{"formula": "cubic Mo", "sg": "No. 229", "case": "step kink (step edge ∥ [1-11]) on the (110) surface, unreconstructed, from the vicinal (11 7 -2) surface with kinks 7.2 Å apart and terraces 8.6 Å wide, mean over the Mo atoms with 12 neighbours within 3.25 Å", "xc": "GGA-PBEsol", "displacement Δz from the ideal bulk site along the outward normal of the vicinal surface [Å]": 0.04, "mean bond strain with respect to the bulk crystal [%]": -0.4, "centroid of the occupied d-projected DOS with respect to E_F [eV]": -2.54}
{"formula": "HfO2/SiO2 on Si0.75Ge0.25(001) strained to Si", "case": "Si atom (bonded to 3 Si at 2.34 to 2.35 Å and 1 Ge at 2.41 Å; 2.4 Å from the defect's centre; 6.0 Å into the Si0.75Ge0.25 from the Si0.75Ge0.25/SiO2 interface at the channel's lower face) at interstitial H (charge -1; 7.5 Å into the Si0.75Ge0.25 from the Si0.75Ge0.25/SiO2 interface at the channel's lower face) in a stack", "xc": "PBEsol ΔSCF on HSE06 geometries", "remark": "atoms' shifts narrowly missed their lab check; one small model of the interface; the alloy is an ordered stand-in; the frozen core made Si's shifts 12% too large in test molecules", "Si 2p binding energy shift referenced to the average in the interior of defect-free Si₀.₇₅Ge₀.₂₅ [eV]": -0.23, "Si 2p ΔBE (initial-state part, ref. mean BE inside Si₀.₇₅Ge₀.₂₅ without the defect) [eV]": -0.23, "final-state shift ΔE_fin(Si 2p) relative to the defect-free Si₀.₇₅Ge₀.₂₅ interior mean [eV]": 0.00}
{"formula": "missing O atom with 2 F atoms added, near the boundary of amorphous Al₂O₃ on amorphous In₃GaZn₂O₈", "case": "0.6 Å into the amorphous In3GaZn2O8 from interface 2", "xc": "HSE06 hybrid DFT", "remark": "one site in one model; shallow levels aren't counted", "charge state stable throughout the band gap of amorphous In₃GaZn₂O₈ [e]": 0.00}
{"formula": "the gas-phase ligand exchange SiCl(CH3)3 + AlCl3 → SiCl2(CH3)2 + Al(CH3)Cl2", "xc": "PBE0-D3(BJ)//ωB97X-D3(BJ)", "remark": "not checked against measurements", "activation enthalpy ΔH‡ at 298 K for the singlet pathway from isolated reactants [kJ mol⁻¹]": 118.4}
{"formula": "MoO* dissociation to Mo* and O* on the Si-terminated Mo₅Si₃(110) surface", "xc": "rev-vdW-DF2", "remark": "the saddle has no imaginary mode on a rigid slab", "Mo-O separation at the saddle point for the dissociating bond [Å]": 3.71, "q_Bader(ads) at the TS [e]": -0.94, "zero-point vibrational energy correction to the forward reaction barrier [eV]": -0.02}
{"formula": "amorphous InGaZnO4 (cooled at 270 K/ps)", "case": "Zn atom (bonded to 4 O; to 5 O without the defect; 3.91 Å from the defect) at an O vacancy (charge 0; the missing O was bonded to 1 In, 1 Ga and 2 Zn; nearest metals Zn at 1.8 Å, Ga at 1.9 Å, In at 2.0 Å, Zn at 2.5 Å and Zn at 3.7 Å)", "xc": "r2SCAN meta-GGA", "remark": "not checked against measurements; a learned potential made the glass; with the core hole its sign may differ", "initial-state Zn 1s core-level binding energy shift relative to the Zn average in the defect-free film [eV]": 0.30, "initial-state zinc 1s core-electron binding energy minus that of the same atom without the defect [eV]": 0.03}
{"formula": "a-SiO₂ with 4.1 F atoms/nm²", "case": "etch step (*O)2SiF2 + HF(g) + HF(g) → (*O)SiF3 + *OH + HF(g) (HF breaking the Si-O back bond, with a second HF as the proton's relay), at the Si that starts bonded to F at 1.56, F at 1.58, O at 1.60 and O at 1.61 Å, whose 1.61 Å bond breaks, 1.45 nm² cell", "xc": "r²SCAN+rVV10", "remark": "one patch of a glass that a learned potential made; one site of one small amorphous model; the surface is metastable, as it has a lower form", "change in surface-normal dipole per cell at the TS vs. the pre-reaction surface (outward positive) [e Å]": 0.06, "change in perpendicular dipole moment per cell from the starting surface to the end of the step (positive towards the vacuum, any evolved gas removed) [e Å]": 0.10}
{"formula": "orthorhombic (Pca2_1) ZrO₂(001) ferroelectric capacitor with Pd(111) electrodes at zero bias", "case": "8 cation planes thick, fcc Pd strained to fit the film, abrupt single-domain model, polarization counted from cubic fluorite", "xc": "r²SCAN+rVV10", "remark": "not checked against measurements; the electrode is strained by up to 5.9%", "out-of-plane polarization at the film center normalized to the bulk value [%]": 112}
{"formula": "α-Al2O3", "sg": "R-3c", "case": "N on O's site next to interstitial H, charge +1, spin 1/2, about C1 symmetry, nucleus: H with 1 N at 1.03 Å, part of the defect, 1.03 Å from the atom with the most spin", "xc": "HSE06 hybrid DFT", "¹H Fermi contact coupling [MHz]": -42.5, "¹H dipolar hyperfine coupling T (A∥ = a_iso + 2T) [MHz]": 24.0, "site spin magnetisation (Voronoi-cell integration) [electrons]": 0.032, "net s-electron spin within the atom's projector augmented-wave sphere [electrons]": -0.010, "p-projected spin magnetization within the atom's PAW sphere [electrons]": 0.005}
{"formula": "dissociation of adsorbed AlH₂(CH₃) into adsorbed AlH(CH₃) and an adsorbed H atom on Al-terminated γ-TiAl(110)", "xc": "r²SCAN+rVV10//rev-vdW-DF2", "remark": "the same calculation in rev-vdW-DF2 missed its lab check; the slab's lower magnetic state isn't used", "reaction barrier measured from the adsorbed reactant [eV]": 0.00, "E_a,app (from the gas-phase reactant) [eV]": -2.29}
{"formula": "elementary step Ru(CH₂CHCHCH)(CO)₃* + * → Ru(CO)₃* + CH₂CHCHCH* on Ru(0001)", "xc": "harmonic transition-state theory on optB88-vdW//rev-vdW-DF2", "remark": "the same calculation in rev-vdW-DF2 missed its lab check on barriers; the barrier may be far too high, as the path may not begin at the reactant's lowest pose", "log10 of the rate constant of the forward reaction in s⁻¹ at 200 °C": 8.3, "log10 of the rate constant of the forward reaction in s⁻¹ at 300 °C": 9.4, "log10 of the rate constant of the forward reaction in s⁻¹ at 400 °C": 10.1, "common logarithm of the rate constant of the back reaction in s⁻¹ per site, at 300 °C and unit coverages": 8.5}
{"formula": "amorphous Si₃N₄ surface with 4.3 NH₂ nm⁻² and 4.3 NH nm⁻²", "case": "WOCl4 adsorbed, 1.16 nm² cell, gas at 10 Pa", "xc": "transition-state theory on rev-vdW-DF2//r²SCAN+rVV10", "remark": "not checked against measurements; includes a surface proton's move; one patch of a glass that a learned potential made; the slab has a lower form", "common logarithm of the fraction of sites occupied by the intact molecule at equilibrium at 250 °C, disregarding reactions": 0.0}
{"formula": "the gas-phase reaction Si(CH3)3(NHSi(CH3)3) + cyclo[OSiH2OSiH2] → Si(CH3)3(NHSiH2OSiH2OSi(CH3)3)", "case": "second reactant: a molecular model of a siloxane ring of two Si; surface modeled: silica", "xc": "ωB97M-V//ωB97X-D3(BJ)", "transmission coefficient κ (Eckart tunneling, highest TS, 100 °C)": 1, "transmission coefficient κ (Eckart tunneling, highest TS, 200 °C)": 1, "transmission coefficient κ (Eckart tunneling, highest TS, 300 °C)": 1, "transmission coefficient κ (Eckart tunneling, highest TS, 400 °C)": 1}
{"formula": "wurtzite ZnO containing 66.7 at.% magnesium relative to total cations", "case": "(0001) film at 0% biaxial strain, one quasi-random Mg32Zn16O48 cell, lowest unconstrained path found for polarization reversal in 48 formula units", "xc": "r2SCAN meta-GGA", "remark": "not checked against measurements", "polarization reversal barrier [meV per formula unit]": 55.9}
{"formula": "tetragonal HfO₂ in P42/nmc with Zr on 50% of cation sites, dopants filling adjacent cation planes in sequence, normal to b of the polar phase", "case": "stress-free, Hf16Zr16O64 cell", "xc": "HSE06 on r²SCAN+rVV10 geometries", "remark": "not checked against measurements", "E_HOMO − E_HOMO(polar Pca2_1 phase), anion-aligned [eV]": -0.20, "conduction band minimum relative to that of the polar Pca21 phase (aligned at the anions) [eV]": -0.05}
{"formula": "initially bare bixbyite In2O3(111), after replacing 3.4 O per nm² by 2 Br each", "case": "1.78 nm² cell", "xc": "HSE06//r²SCAN+rVV10", "remark": "a rebuilt layer, which a real surface needn't reach", "E_VBM − E_vac for the upper half of the slab [eV]": -8.07, "lowest empty level of the top half of the slab, measured from vacuum [eV]": -4.49}
{"formula": "amorphous MoO₃ slab with a surface OH density of 4.1 per nm², modeling the native oxide on molybdenum", "case": "reaction O-H* + Hf(NMe2)4 → O-Hf(NMe2)3* + HNMe2 (Hf(NMe2)4 = tetrakis(dimethylamido)hafnium) at a full inhibitor layer of (dimethylamino)trimethylsilane (bound by SiMe3(NMe2) + H* → SiC3H9* + C2H7N; 2.7 per nm²), less one molecule per cell,, 1.46 nm² cell, gas at 10 Pa", "xc": "transition-state theory on HSE06-D3(BJ)//r²SCAN+rVV10", "remark": "not checked against measurements; from a constrained structure, not a true saddle; its electronic state is in doubt; one patch of a glass that a learned potential made; the true top may be higher; with estimated vibrations", "common logarithm of the net per-site reaction rate in s⁻¹ at 150 °C, competition from other reactions ignored": 3.5, "common logarithm of the net per-site reaction rate in s⁻¹ at 250 °C, competition from other reactions ignored": 2.2, "common logarithm of the net per-site reaction rate in s⁻¹ at 350 °C, competition from other reactions ignored": 1.3}
{"formula": "amorphous In-Ga-Zn oxide (In:Ga:Zn = 4:1:1)", "case": "In atom (bonded to 6 O; to 5 O without the defect; 3.69 Å from the defect) at interstitial H (charge +1; as a hydroxyl; nearest metals In at 2.6 Å, In at 2.6 Å, In at 2.7 Å, In at 3.2 Å and In at 3.5 Å)", "xc": "r2SCAN meta-GGA", "remark": "not checked against measurements; a learned potential made the glass; the structure isn't a minimum in HSE06; without the cell's charged background, about 0.2 eV higher per unit of positive charge; with the core hole its sign may differ", "initial-state In 1s core-level binding energy shift relative to the In average in the defect-free film [eV]": 0.33, "initial-state indium 1s core-electron binding energy minus that of the same atom without the defect [eV]": -0.01}
{"formula": "amorphous multicomponent oxide with In, Ga and Zn cations in a mole ratio of 1:3:6", "case": "In atom (bonded to 5 O; 3.58 Å from the defect) at an O vacancy holding one H (charge +1; as H on metal; the missing O was bonded to 1 Ga and 2 Zn; nearest metals Ga at 1.8 Å, Zn at 1.9 Å, Zn at 2.3 Å, Zn at 2.6 Å and Ga at 3.3 Å)", "xc": "r2SCAN meta-GGA", "remark": "such values missed their lab check, which had only other elements; a learned potential made the glass", "¹¹⁵In nuclear quadrupole coupling constant (C_Q) [MHz]": 205, "EFG asymmetry parameter η": 0.67}
{"formula": "2×1-reconstructed clean Si(001)", "case": "reaction GeH3C4H9(g) → GeH2C4H9* + H* (dissociative adsorption) at the two atoms of one dimer (bare Si and bare Si), 2.36 nm² cell", "xc": "rev-vdW-DF2//r²SCAN+rVV10", "remark": "r2SCAN+rVV10 missed its lab check on barriers", "activation barrier from the adsorbed state [eV]": 0.33, "transition-state energy relative to the separated reactants [eV]": -0.48, "energy barrier of the reverse step [eV]": 2.01}
{"formula": "the gas-phase dissociation Co(CO)(NO)(NCMe)⁺ → Co(NO)(NCMe) + CO⁺", "case": "NCMe: acetonitrile", "xc": "ωB97M-V//ωB97X-D3(BJ)", "remark": "not checked against measurements; spin-contaminated", "ΔE_diss(0 K) [eV]": 9.04}
{"formula": "reaction of the HF₂⁻ anion with SiF₃–OSi(OH)₃ (model compound for SiO₂) that cleaves the Si–O linkage in water", "case": "3 further explicit waters, etchant at 1 mol/L, an alternative to the lowest path found, associative path", "xc": "LC-ωPBE-D3(BJ)/SMD//B3LYP-D4", "remark": "this method missed its lab check", "maximum Gibbs energy rise from the reactants or any minimum to a later transition state at 25 °C [kJ mol⁻¹]": 29.2}
{"formula": "reaction RuH₂(CO)₄(g) + e⁻ → RuH₂(CO)₃⁻(g) + CO⁺(g) + e⁻", "xc": "r²SCAN-D4//ωB97X-D3(BJ)", "remark": "not checked against measurements", "thermodynamic threshold energy at 0 K [eV]": 13.66}
{"formula": "gas-phase addition pathway from Ta((CH₃)₃CN)(N(CH₃)₂)3 + NH₃ to Ta((CH₃)₃CNH)(N(CH₃)₂)3(NH₂)", "xc": "ωB97X-D3(BJ)", "ΔS‡(298 K, 1 bar) relative to separated reactants on the singlet surface [J/(mol K)]": -153.8, "ZPVE term in the enthalpy barrier for the singlet channel with respect to infinitely separated reactants [kJ mol⁻¹]": -3.8}
{"formula": "BH₃ adsorbed on the Ir(111) surface precovered with 21.3 × 10^14 B atoms/cm²", "case": "1.03 nm² cell", "xc": "rev-vdW-DF2", "remark": "this method missed its lab check on clean surfaces; the surface itself rearranges; the search may have missed a lower arrangement of the layer", "E_ads (negative if bound) [eV]": -2.26, "coverage-induced change in adsorption energy from the clean surface (positive if weaker) [eV]": 0.52}
{"formula": "orthorhombic BaPb", "sg": "No. 63", "case": "r2SCAN structure, axes c < a < b", "xc": "LAK + Boltzmann transport with a constant relaxation time", "remark": "the same calculation in r2SCAN missed its lab check on Hall coefficients for a constant mean free path; a component's sign depends on the scattering that is assumed; so anisotropic that a polycrystal's value can lie far from the mean", "normal Hall coefficient at 295 K (low field along a, negative for n-type conduction) [×10⁻¹⁰ m³/C]": -30.4, "ordinary low-field Hall coefficient R_H for B ∥ b at 295 K (negative for electrons) [×10⁻¹⁰ m³/C]": 8.60, "low-field ordinary Hall coeff. (295 K, B ∥ c, n-type negative) [×10⁻¹⁰ m³/C]": -22.8, "orientationally averaged weak-field ordinary Hall coefficient at 295 K [×10⁻¹⁰ m³/C]": -14.9}
{"formula": "HfZrO4", "sg": "Pc", "case": "C on O's site, an ordered alloy, in its lowest form at each charge", "xc": "DD-r²SCAN", "remark": "not checked against measurements", "lowest eigenvalue of the elastic dipole tensor in charge state +2, with the Fermi level at the VBM (positive for lattice expansion) [eV]": 2.7, "P_2 (principal elastic dipole components ordered P_1 ≤ P_2 ≤ P_3, positive = expansive), q = +2, E_F = E_VBM [eV]": 6.0, "maximum principal elastic dipole, charge +2, E_F − E_VBM = 0 (positive for expansion) [eV]": 12.2}
{"formula": "surface reaction MoI₄* + SiH₃* ⟶ MoI₃* + SiH₃I* on the Si-terminated tetragonal MoSi₂(112) slab", "xc": "RPBE//rev-vdW-DF2", "remark": "this method puts whole depositions too far uphill", "ΔE_rxn (species adsorbed separately) [eV]": -0.83}
{"formula": "cubic PtAl₂", "sg": "No. 225", "case": "neutral Al vacancy, removed Al referred to the pure element", "xc": "r2SCAN meta-GGA", "remark": "not checked against measurements", "formation energy E_f [eV]": 2.4}
{"formula": "thermal ALD of NiSi2 on Si-terminated NiSi2(111) from Ni(CH2CHCH2)2, then SiH3CH3", "case": "doses: 10 Pa for 2 s then 100 Pa for 10 s, with 5 s purges", "xc": "a mean-field microkinetic model on RPBE//rev-vdW-DF2 (worse than guessing on published processes)", "remark": "this model missed its lab check; growth from the precursor alone may be false; the model has no sink for the precursor's carbon, so any that stays limits growth; saturation is unsure, as dense layers rebuild the surface; no growth of NiSi2, with solid C favoured; that may be false, as this functional puts deposition too far uphill; not yet steady", "net Ni atom uptake per ALD cycle at 200 °C [atoms/nm²]": 0.039, "net Si atom uptake per ALD cycle at 200 °C [atoms/nm²]": 0.00}
{"formula": "amorphous multicomponent oxide with In, Ga and Zn cations in a mole ratio of 3:1:2", "case": "O atom (bonded to 2 Ga and 1 Zn; 3.19 Å from the defect) at an O vacancy (charge 0; the missing O was bonded to 2 In and 2 Zn; nearest metals Zn at 1.7 Å, In at 2.0 Å, Zn at 2.3 Å, In at 2.5 Å and In at 3.2 Å)", "xc": "r2SCAN meta-GGA", "remark": "such values missed their lab check; a learned potential made the glass; it may ionize in a larger cell", "¹⁷O quadrupolar coupling constant C_Q [MHz]": 5.34, "EFG asymmetry parameter η": 0.26}
{"formula": "SiClI* ⟶ SiCl* + I* at the Si-terminated (011) facet of RhSi (MnP structure type, lattice constants b < a < c)", "xc": "rev-vdW-DF2", "remark": "this method missed its lab check", "reaction barrier measured from the adsorbed reactant [eV]": 0.36}